EuCd(OH)2Cl2 (P3m1)
functional: r²SCAN
plasma frequency ω$_{p}$: 0.90 eV
rms band velocity at the Fermi level: 1.20 ×10⁵ m/s
product of resistivity and mean free path: 143 ×10⁻¹⁶ Ω m²
smallest intraband plasma frequency: 0.25 eV
ω$_{p}$,max: 1.09 eV
product of bulk resistivity and mean free path (ρ$_{0λ}$) along the optimal axis: 97.4 ×10⁻¹⁶ Ω m²

orthorhombic Mg$_{3}$RhIn$_{2}$ (Cmmm, orthorhombic)
functional: r²SCAN
plasma frequency ω$_{p}$: 5.78 eV
rms band velocity at the Fermi level: 8.33 ×10⁵ m/s
product of resistivity and mean free path: 13.7 ×10⁻¹⁶ Ω m²
smallest intraband plasma frequency: 5.38 eV
ω$_{p}$,max: 5.99 eV
product of bulk resistivity and mean free path (ρ$_{0λ}$) along the optimal axis: 13.1 ×10⁻¹⁶ Ω m²

Sc2RhPdGa4 (Amm2)
functional: r²SCAN
plasma frequency ω$_{p}$: 4.50 eV
rms band velocity at the Fermi level: 5.03 ×10⁵ m/s
product of resistivity and mean free path: 13.0 ×10⁻¹⁶ Ω m²
smallest intraband plasma frequency: 3.93 eV
ω$_{p}$,max: 5.04 eV
product of bulk resistivity and mean free path (ρ$_{0λ}$) along the optimal axis: 10.3 ×10⁻¹⁶ Ω m²

Zr5FeSn3 (P63/mcm)
functional: r²SCAN
plasma frequency ω$_{p}$: 2.66 eV
rms band velocity at the Fermi level: 3.16 ×10⁵ m/s
product of resistivity and mean free path: 23.9 ×10⁻¹⁶ Ω m²
smallest intraband plasma frequency: 1.82 eV
ω$_{p}$,max: 3.81 eV
product of bulk resistivity and mean free path (ρ$_{0λ}$) along the optimal axis: 12.5 ×10⁻¹⁶ Ω m²

Nb2SeS3 (P3m1)
functional: r2SCAN+rVV10
plasma frequency ω$_{p}$: 1.71 eV
rms band velocity at the Fermi level: 2.14 ×10⁵ m/s
product of resistivity and mean free path: 45.0 ×10⁻¹⁶ Ω m²
smallest intraband plasma frequency: 1.23 eV
ω$_{p}$,max: 1.91 eV
product of bulk resistivity and mean free path (ρ$_{0λ}$) along the optimal axis: 38.1 ×10⁻¹⁶ Ω m²

trigonal Y$_{3}$MgAl$_{2}$ (P$\bar{3}$m1, trigonal)
functional: r²SCAN
plasma frequency ω$_{p}$: 2.70 eV
rms band velocity at the Fermi level: 3.64 ×10⁵ m/s
product of resistivity and mean free path: 26.6 ×10⁻¹⁶ Ω m²
smallest intraband plasma frequency: 2.59 eV
ω$_{p}$,max: 2.92 eV
product of bulk resistivity and mean free path (ρ$_{0λ}$) along the optimal axis: 24.6 ×10⁻¹⁶ Ω m²

tetragonal Ca$_{2}$PtAu$_{3}$Sn$_{4}$ (P$\bar{4}$m2, tetragonal)
functional: r²SCAN
plasma frequency ω$_{p}$: 5.31 eV
rms band velocity at the Fermi level: 7.84 ×10⁵ m/s
product of resistivity and mean free path: 14.1 ×10⁻¹⁶ Ω m²
smallest intraband plasma frequency: 4.56 eV
ω$_{p}$,max: 5.64 eV
product of bulk resistivity and mean free path (ρ$_{0λ}$) along the optimal axis: 12.3 ×10⁻¹⁶ Ω m²

monoclinic Mg$_{17}$CuZn$_{11}$ (Cm, monoclinic)
functional: r²SCAN
plasma frequency ω$_{p}$: 4.40 eV
rms band velocity at the Fermi level: 6.50 ×10⁵ m/s
product of resistivity and mean free path: 17.7 ×10⁻¹⁶ Ω m²
smallest intraband plasma frequency: 4.37 eV
ω$_{p}$,max: 4.46 eV
product of bulk resistivity and mean free path (ρ$_{0λ}$) along the optimal axis: 17.4 ×10⁻¹⁶ Ω m²

CsCl-type VRu
functional: r²SCAN
plasma frequency ω$_{p}$: 6.62 eV
rms band velocity at the Fermi level: 4.83 ×10⁵ m/s
product of resistivity and mean free path: 5.81 ×10⁻¹⁶ Ω m²
spin polarization of the current: 49 %

tetragonal MgRhGe$_{4}$ (I4/mcm, tetragonal)
functional: r²SCAN
plasma frequency ω$_{p}$: 3.71 eV
rms band velocity at the Fermi level: 5.26 ×10⁵ m/s
product of resistivity and mean free path: 20.5 ×10⁻¹⁶ Ω m²
smallest intraband plasma frequency: 3.07 eV
ω$_{p}$,max: 4.75 eV
product of bulk resistivity and mean free path (ρ$_{0λ}$) along the optimal axis: 13.4 ×10⁻¹⁶ Ω m²

tetragonal Cs$_{2}$Yb$_{2}$SbP (P4mm, tetragonal)
functional: r2SCAN+rVV10
plasma frequency ω$_{p}$: 0.40 eV
rms band velocity at the Fermi level: 1.48 ×10⁵ m/s
product of resistivity and mean free path: 820 ×10⁻¹⁶ Ω m²
smallest intraband plasma frequency: 0.30 eV
ω$_{p}$,max: 0.45 eV
product of bulk resistivity and mean free path (ρ$_{0λ}$) along the optimal axis: 678 ×10⁻¹⁶ Ω m²

KCoVS3 (P21/m)
functional: r²SCAN
plasma frequency ω$_{p}$: 0.56 eV
rms band velocity at the Fermi level: 1.46 ×10⁵ m/s
product of resistivity and mean free path: 260 ×10⁻¹⁶ Ω m²
smallest intraband plasma frequency: 0.08 eV
ω$_{p}$,max: 0.85 eV
product of bulk resistivity and mean free path (ρ$_{0λ}$) along the optimal axis: 129 ×10⁻¹⁶ Ω m²

hexagonal La$_{2}$Mg$_{6}$Zn$_{3}$ (P$\bar{6}$2m, hexagonal)
functional: r²SCAN
plasma frequency ω$_{p}$: 3.53 eV
rms band velocity at the Fermi level: 4.59 ×10⁵ m/s
product of resistivity and mean free path: 19.0 ×10⁻¹⁶ Ω m²
smallest intraband plasma frequency: 2.81 eV
ω$_{p}$,max: 4.64 eV
product of bulk resistivity and mean free path (ρ$_{0λ}$) along the optimal axis: 11.7 ×10⁻¹⁶ Ω m²

rhombohedral Ga$_{2}$Al$_{5}$ (R$\bar{3}$m, rhombohedral)
functional: r²SCAN
plasma frequency ω$_{p}$: 12.29 eV
rms band velocity at the Fermi level: 15.8 ×10⁵ m/s
product of resistivity and mean free path: 5.32 ×10⁻¹⁶ Ω m²
smallest intraband plasma frequency: 12.18 eV
ω$_{p}$,max: 12.49 eV
product of bulk resistivity and mean free path (ρ$_{0λ}$) along the optimal axis: 5.17 ×10⁻¹⁶ Ω m²

La3Ge2Si4 (C2/m)
functional: r²SCAN
plasma frequency ω$_{p}$: 4.82 eV
rms band velocity at the Fermi level: 6.15 ×10⁵ m/s
product of resistivity and mean free path: 14.1 ×10⁻¹⁶ Ω m²
smallest intraband plasma frequency: 3.42 eV
ω$_{p}$,max: 5.77 eV
product of bulk resistivity and mean free path (ρ$_{0λ}$) along the optimal axis: 10.7 ×10⁻¹⁶ Ω m²

monoclinic TaCo$_{2}$B (P2$_{1}$/c, monoclinic)
functional: r²SCAN
plasma frequency ω$_{p}$: 1.02 eV
rms band velocity at the Fermi level: 1.16 ×10⁵ m/s
product of resistivity and mean free path: 59.6 ×10⁻¹⁶ Ω m²
smallest intraband plasma frequency: 0.94 eV
ω$_{p}$,max: 1.07 eV
product of bulk resistivity and mean free path (ρ$_{0λ}$) along the optimal axis: 54.0 ×10⁻¹⁶ Ω m²

orthorhombic Mg$_{5}$Rh$_{2}$Ag (Pbam, orthorhombic)
functional: r²SCAN
plasma frequency ω$_{p}$: 4.35 eV
rms band velocity at the Fermi level: 5.02 ×10⁵ m/s
product of resistivity and mean free path: 14.1 ×10⁻¹⁶ Ω m²
smallest intraband plasma frequency: 3.94 eV
ω$_{p}$,max: 4.74 eV
product of bulk resistivity and mean free path (ρ$_{0λ}$) along the optimal axis: 13.0 ×10⁻¹⁶ Ω m²

monoclinic Ca$_{3}$RuC$_{4}$ (C2/m, monoclinic)
functional: r²SCAN
plasma frequency ω$_{p}$: 0.59 eV
rms band velocity at the Fermi level: 2.19 ×10⁵ m/s
product of resistivity and mean free path: 323 ×10⁻¹⁶ Ω m²
smallest intraband plasma frequency: 0.58 eV
ω$_{p}$,max: 0.60 eV
product of bulk resistivity and mean free path (ρ$_{0λ}$) along the optimal axis: 301 ×10⁻¹⁶ Ω m²

orthorhombic Ca$_{3}$Pt$_{2}$Ga$_{3}$ (Cmcm, orthorhombic)
functional: r²SCAN
plasma frequency ω$_{p}$: 3.14 eV
rms band velocity at the Fermi level: 3.95 ×10⁵ m/s
product of resistivity and mean free path: 21.2 ×10⁻¹⁶ Ω m²
smallest intraband plasma frequency: 1.56 eV
ω$_{p}$,max: 3.89 eV
product of bulk resistivity and mean free path (ρ$_{0λ}$) along the optimal axis: 14.6 ×10⁻¹⁶ Ω m²

IrPtGe2 (Pmc21)
functional: r²SCAN
plasma frequency ω$_{p}$: 3.83 eV
rms band velocity at the Fermi level: 7.97 ×10⁵ m/s
product of resistivity and mean free path: 27.3 ×10⁻¹⁶ Ω m²
smallest intraband plasma frequency: 2.84 eV
ω$_{p}$,max: 5.20 eV
product of bulk resistivity and mean free path (ρ$_{0λ}$) along the optimal axis: 14.6 ×10⁻¹⁶ Ω m²

orthorhombic Ag$_{4}$AuSn (Amm2, orthorhombic)
functional: r²SCAN
plasma frequency ω$_{p}$: 6.41 eV
rms band velocity at the Fermi level: 10.7 ×10⁵ m/s
product of resistivity and mean free path: 13.5 ×10⁻¹⁶ Ω m²
smallest intraband plasma frequency: 5.70 eV
ω$_{p}$,max: 6.97 eV
product of bulk resistivity and mean free path (ρ$_{0λ}$) along the optimal axis: 11.3 ×10⁻¹⁶ Ω m²

orthorhombic ordered TiGe$_{0.5}$Si$_{1.5}$ (Pmmn, orthorhombic)
functional: r²SCAN
plasma frequency ω$_{p}$: 2.92 eV
rms band velocity at the Fermi level: 4.60 ×10⁵ m/s
product of resistivity and mean free path: 27.7 ×10⁻¹⁶ Ω m²
smallest intraband plasma frequency: 1.94 eV
ω$_{p}$,max: 3.47 eV
product of bulk resistivity and mean free path (ρ$_{0λ}$) along the optimal axis: 20.5 ×10⁻¹⁶ Ω m²

tetragonal Sr$_{2}$MgPd$_{3}$Sn$_{4}$ (P$\bar{4}$m2, tetragonal)
functional: r²SCAN
plasma frequency ω$_{p}$: 4.81 eV
rms band velocity at the Fermi level: 6.87 ×10⁵ m/s
product of resistivity and mean free path: 15.1 ×10⁻¹⁶ Ω m²
smallest intraband plasma frequency: 3.86 eV
ω$_{p}$,max: 5.22 eV
product of bulk resistivity and mean free path (ρ$_{0λ}$) along the optimal axis: 12.6 ×10⁻¹⁶ Ω m²

orthorhombic Sr$_{2}$Rh$_{2}$Ge (Fdd2, orthorhombic)
functional: r²SCAN
plasma frequency ω$_{p}$: 2.53 eV
rms band velocity at the Fermi level: 3.76 ×10⁵ m/s
product of resistivity and mean free path: 30.1 ×10⁻¹⁶ Ω m²
smallest intraband plasma frequency: 1.78 eV
ω$_{p}$,max: 3.28 eV
product of bulk resistivity and mean free path (ρ$_{0λ}$) along the optimal axis: 18.7 ×10⁻¹⁶ Ω m²